DFT results

crystal; symmetry; case; functional; remark; result
4H-silicon carbide; -; Bi-for-C substitution, Wyckoff 2b site, 4-fold coordinated by Si, mean neighbour distance 1.88 Å; r²SCAN with HSE06 band edges; this method missed its lab check on levels; "ZPL energy for electron capture by the +2 charge state 2.79 eV; lattice reorganization energy λ (e⁻ capture, initial q = +2) 0.26 eV; average phonon energy for electron capture in charge state +2 86 meV; Huang–Rhys factor S (lower bound, electron capture, q = +2) 3.0; classical barrier for nonradiative electron capture in the +2 charge state 6.09 eV; photoluminescence linewidth at room temperature for recombination of a conduction-band electron with the defect in charge state +2 0.37 eV"
HfZrO4; P-1; Sb on Hf's site, an ordered alloy; r²SCAN with HSE06 band edges; this method missed its lab check on levels; "zero-phonon line energy E_ZPL for capture of a hole by the defect with charge -1 2.90 eV; relaxation energy for hole capture in charge state -1 0.96 eV; average phonon energy ⟨ħω⟩ for hole trapping at a defect of charge -1 65 meV; lower limit on the Huang–Rhys factor for hole capture by a center of charge -1 14.8; crossing-point barrier for nonradiative multiphonon hole capture by the center in charge state -1 0.97 eV; photoluminescence linewidth at room temperature for recombination of a valence-band hole with the defect in charge state -1 0.64 eV"
alpha-alumina; R-3c; Re-for-Al substitution; HSE06; -; "zero-phonon line energy E_ZPL for capture of a hole by the defect with charge 0 4.71 eV; relaxation energy for hole capture in charge state 0 1.04 eV; average phonon energy ⟨ħω⟩ for hole trapping at a defect of charge 0 95 meV; lower limit on the Huang–Rhys factor for hole capture by a center of charge 0 11.0; crossing-point barrier for nonradiative multiphonon hole capture by the center in charge state 0 3.21 eV; photoluminescence peak energy for radiative recombination of a valence-band hole with the defect in charge state 0 3.66 eV"
cubic Sc2O3; Ia-3; Zr on Sc's site, on the 8a site with 6 O neighbours at a mean 2.12 Å; r²SCAN with HSE06 band edges + a polaron self-interaction correction; "a charge may not be stable; this method missed its lab check on levels"; "zero-phonon line energy E_ZPL for capture of a hole by the defect with charge 0 4.91 eV; relaxation energy for hole capture in charge state 0 0.89 eV; average phonon energy ⟨ħω⟩ for hole trapping at a defect of charge 0 71 meV; lower limit on the Huang–Rhys factor for hole capture by a center of charge 0 12.6; crossing-point barrier for nonradiative multiphonon hole capture by the center in charge state 0 4.51 eV; photoluminescence linewidth at room temperature for recombination of a valence-band hole with the defect in charge state 0 0.63 eV"
sphalerite zinc selenide; -; Hf-for-Zn substitution; DD-RSH-CAM; -; "zero-phonon line energy E_ZPL for capture of a hole by the defect with charge +1 2.06 eV; relaxation energy for hole capture in charge state +1 0.34 eV; average phonon energy ⟨ħω⟩ for hole trapping at a defect of charge +1 26 meV; lower limit on the Huang–Rhys factor for hole capture by a center of charge +1 13.0; crossing-point barrier for nonradiative multiphonon hole capture by the center in charge state +1 2.20 eV; photoluminescence peak energy for radiative recombination of a valence-band hole with the defect in charge state +1 1.72 eV"
alpha-gallium oxide; -; Cu-for-Ga substitution; DD-RSH-CAM; this method missed its lab check on levels; "ZPL energy for electron capture by the 0 charge state 3.35 eV; lattice reorganization energy λ (e⁻ capture, initial q = 0) 1.28 eV; average phonon energy for electron capture in charge state 0 76 meV; Huang–Rhys factor S (lower bound, electron capture, q = 0) 16.9; classical barrier for nonradiative electron capture in the 0 charge state 0.83 eV; PL band maximum ħω_max for radiative capture of a CBM electron in charge state 0 2.07 eV"
2H-molybdenum disulfide; P6_3/mmc; Na-for-Mo substitution; HSE06; a lower state may be missing; "zero-phonon line energy E_ZPL for capture of a hole by the defect with charge -2 0.89 eV; relaxation energy for hole capture in charge state -2 0.03 eV; photoluminescence peak energy for radiative recombination of a valence-band hole with the defect in charge state -2 0.86 eV; photoluminescence linewidth at room temperature for recombination of a valence-band hole with the defect in charge state -2 0.09 eV"
cassiterite (tin dioxide); -; F interstitial; r²SCAN with HSE06 band edges; a lower state may be missing; "zero-phonon line energy E_ZPL for capture of a hole by the defect with charge -1 1.66 eV; relaxation energy for hole capture in charge state -1 0.88 eV; average phonon energy ⟨ħω⟩ for hole trapping at a defect of charge -1 11 meV; lower limit on the Huang–Rhys factor for hole capture by a center of charge -1 77.7; crossing-point barrier for nonradiative multiphonon hole capture by the center in charge state -1 0.17 eV; photoluminescence linewidth at room temperature for recombination of a valence-band hole with the defect in charge state -1 0.51 eV"
rutile magnesium fluoride; -; Ge-for-Mg substitution; r²SCAN with HSE06 band edges; an unsure finite-size correction; "ZPL energy for electron capture by the +2 charge state 4.94 eV; lattice reorganization energy λ (e⁻ capture, initial q = +2) 2.94 eV; average phonon energy for electron capture in charge state +2 65 meV; Huang–Rhys factor S (lower bound, electron capture, q = +2) 45.4; classical barrier for nonradiative electron capture in the +2 charge state 0.34 eV; photoluminescence linewidth at room temperature for recombination of a conduction-band electron with the defect in charge state +2 1.11 eV"
diamond (carbon); -; substitutional Ca impurity; DD-RSH-CAM; -; "ZPL energy for electron capture by the 0 charge state 2.98 eV; lattice reorganization energy λ (e⁻ capture, initial q = 0) 0.33 eV; average phonon energy for electron capture in charge state 0 93 meV; Huang–Rhys factor S (lower bound, electron capture, q = 0) 3.6; classical barrier for nonradiative electron capture in the 0 charge state 5.33 eV; PL band maximum ħω_max for radiative capture of a CBM electron in charge state 0 2.65 eV"
wurtzite aluminum nitride; P6_3mc; Fe interstitial; r²SCAN with HSE06 band edges; a lower state may be missing; "zero-phonon line energy E_ZPL for capture of a hole by the defect with charge 0 3.79 eV; relaxation energy for hole capture in charge state 0 1.26 eV; average phonon energy ⟨ħω⟩ for hole trapping at a defect of charge 0 61 meV; lower limit on the Huang–Rhys factor for hole capture by a center of charge 0 20.6; crossing-point barrier for nonradiative multiphonon hole capture by the center in charge state 0 1.26 eV; photoluminescence linewidth at room temperature for recombination of a valence-band hole with the defect in charge state 0 0.72 eV"
hafnium silicate (HfSiO4); I4_1/amd; Mo interstitial; r²SCAN with HSE06 band edges; a lower state may be missing; "zero-phonon line energy E_ZPL for capture of a hole by the defect with charge +1 4.11 eV; relaxation energy for hole capture in charge state +1 0.98 eV; average phonon energy ⟨ħω⟩ for hole trapping at a defect of charge +1 71 meV; lower limit on the Huang–Rhys factor for hole capture by a center of charge +1 13.7; crossing-point barrier for nonradiative multiphonon hole capture by the center in charge state +1 2.51 eV; photoluminescence linewidth at room temperature for recombination of a valence-band hole with the defect in charge state +1 0.66 eV"
alpha-molybdenum ditelluride; -; P interstitial; HSE06; "a lower state may be missing; not converged with the cell's size; this method missed its lab check on levels"; "zero-phonon line energy E_ZPL for capture of a hole by the defect with charge 0 0.91 eV; relaxation energy for hole capture in charge state 0 0.20 eV; average phonon energy ⟨ħω⟩ for hole trapping at a defect of charge 0 19 meV; lower limit on the Huang–Rhys factor for hole capture by a center of charge 0 10.3; crossing-point barrier for nonradiative multiphonon hole capture by the center in charge state 0 0.64 eV; photoluminescence peak energy for radiative recombination of a valence-band hole with the defect in charge state 0 0.71 eV"
GeSi3; P-4m2; C interstitial, atomically ordered alloy; DD-RSH-CAM; "a lower state may be missing; this method missed its lab check on levels"; "ZPL energy for electron capture by the +1 charge state 0.71 eV; lattice reorganization energy λ (e⁻ capture, initial q = +1) 0.10 eV; average phonon energy for electron capture in charge state +1 55 meV; Huang–Rhys factor S (lower bound, electron capture, q = +1) 1.8; classical barrier for nonradiative electron capture in the +1 charge state 0.96 eV; PL band maximum ħω_max for radiative capture of a CBM electron in charge state +1 0.61 eV"
m-hafnium oxide; -; Co interstitial; HSE06; "a lower state may be missing; this method missed its lab check on levels"; "zero-phonon line energy E_ZPL for capture of a hole by the defect with charge +1 3.00 eV; relaxation energy for hole capture in charge state +1 1.27 eV; average phonon energy ⟨ħω⟩ for hole trapping at a defect of charge +1 63 meV; lower limit on the Huang–Rhys factor for hole capture by a center of charge +1 20.2; crossing-point barrier for nonradiative multiphonon hole capture by the center in charge state +1 0.59 eV; photoluminescence peak energy for radiative recombination of a valence-band hole with the defect in charge state +1 1.73 eV"
α-quartz germanium dioxide; P3_121; Al-for-Ge substitution; r²SCAN with HSE06 band edges + a polaron self-interaction correction; this method missed its lab check on levels; "ZPL energy for electron capture by the 0 charge state 3.23 eV; lattice reorganization energy λ (e⁻ capture, initial q = 0) 1.13 eV; average phonon energy for electron capture in charge state 0 68 meV; Huang–Rhys factor S (lower bound, electron capture, q = 0) 16.7; classical barrier for nonradiative electron capture in the 0 charge state 0.98 eV; photoluminescence linewidth at room temperature for recombination of a conduction-band electron with the defect in charge state 0 0.70 eV"
zirconium silicate (ZrSiO4); I4_1/amd; Na interstitial; r²SCAN with HSE06 band edges; a lower state may be missing; "zero-phonon line energy E_ZPL for capture of a hole by the defect with charge 0 5.61 eV; relaxation energy for hole capture in charge state 0 0.56 eV; average phonon energy ⟨ħω⟩ for hole trapping at a defect of charge 0 95 meV; lower limit on the Huang–Rhys factor for hole capture by a center of charge 0 5.9; crossing-point barrier for nonradiative multiphonon hole capture by the center in charge state 0 11.34 eV; photoluminescence linewidth at room temperature for recombination of a valence-band hole with the defect in charge state 0 0.56 eV"
Al7InN8; Cm; Co-for-Al substitution, chemically ordered alloy, 4b site, 4 N neighbors, mean bond length 1.89 Å; DD-RSH-CAM; this method missed its lab check on levels; "ZPL energy for electron capture by the 0 charge state 2.82 eV; lattice reorganization energy λ (e⁻ capture, initial q = 0) 0.74 eV; average phonon energy for electron capture in charge state 0 88 meV; Huang–Rhys factor S (lower bound, electron capture, q = 0) 8.4; classical barrier for nonradiative electron capture in the 0 charge state 1.46 eV; PL band maximum ħω_max for radiative capture of a CBM electron in charge state 0 2.08 eV"
zirconia (ZrO2); P4_2/nmc; Cr interstitial; DD-RSH-CAM; "a lower state may be missing; this method missed its lab check on levels"; "ZPL energy for electron capture by the +4 charge state 4.77 eV; lattice reorganization energy λ (e⁻ capture, initial q = +4) 1.68 eV; average phonon energy for electron capture in charge state +4 52 meV; Huang–Rhys factor S (lower bound, electron capture, q = +4) 32.2; classical barrier for nonradiative electron capture in the +4 charge state 1.41 eV; PL band maximum ħω_max for radiative capture of a CBM electron in charge state +4 3.08 eV"
zinc-blende cadmium sulfide; -; N-for-S substitution; DD-RSH-CAM; this method missed its lab check on levels; "ZPL energy for electron capture by the 0 charge state 1.54 eV; lattice reorganization energy λ (e⁻ capture, initial q = 0) 0.72 eV; average phonon energy for electron capture in charge state 0 25 meV; Huang–Rhys factor S (lower bound, electron capture, q = 0) 28.4; classical barrier for nonradiative electron capture in the 0 charge state 0.23 eV; PL band maximum ħω_max for radiative capture of a CBM electron in charge state 0 0.82 eV"
aluminum antimonide (AlSb); F-43m; N interstitial; r²SCAN+rVV10 with HSE06 band edges; a lower state may be missing; "ZPL energy for electron capture by the 0 charge state 0.92 eV; lattice reorganization energy λ (e⁻ capture, initial q = 0) 0.30 eV; average phonon energy for electron capture in charge state 0 31 meV; classical barrier for nonradiative electron capture in the 0 charge state 0.32 eV; photoluminescence linewidth at room temperature for recombination of a conduction-band electron with the defect in charge state 0 0.31 eV"
bixbyite dysprosium oxide; -; F-for-O substitution; HSE06; this method missed its lab check on levels; "zero-phonon line energy E_ZPL for capture of a hole by the defect with charge 0 5.00 eV; relaxation energy for hole capture in charge state 0 1.17 eV; average phonon energy ⟨ħω⟩ for hole trapping at a defect of charge 0 47 meV; lower limit on the Huang–Rhys factor for hole capture by a center of charge 0 25.0; crossing-point barrier for nonradiative multiphonon hole capture by the center in charge state 0 3.13 eV; photoluminescence peak energy for radiative recombination of a valence-band hole with the defect in charge state 0 3.83 eV"
PZT 50/50 (Pb2ZrTiO6); R3m; Sb-for-Ti substitution; DD-RSH-CAM; this method missed its lab check on levels; "zero-phonon line energy E_ZPL for capture of a hole by the defect with charge 0 3.22 eV; relaxation energy for hole capture in charge state 0 0.80 eV; average phonon energy ⟨ħω⟩ for hole trapping at a defect of charge 0 79 meV; crossing-point barrier for nonradiative multiphonon hole capture by the center in charge state 0 1.82 eV; photoluminescence peak energy for radiative recombination of a valence-band hole with the defect in charge state 0 2.42 eV; photoluminescence linewidth at room temperature for recombination of a valence-band hole with the defect in charge state 0 0.62 eV"
Al7GaN8; Cm; Zr-for-Ga substitution, atomically ordered alloy; HSE06; "a lower state may be missing; this method missed its lab check on levels"; "zero-phonon line energy E_ZPL for capture of a hole by the defect with charge 0 4.55 eV; relaxation energy for hole capture in charge state 0 0.81 eV; average phonon energy ⟨ħω⟩ for hole trapping at a defect of charge 0 79 meV; lower limit on the Huang–Rhys factor for hole capture by a center of charge 0 10.2; crossing-point barrier for nonradiative multiphonon hole capture by the center in charge state 0 4.33 eV; photoluminescence peak energy for radiative recombination of a valence-band hole with the defect in charge state 0 3.74 eV"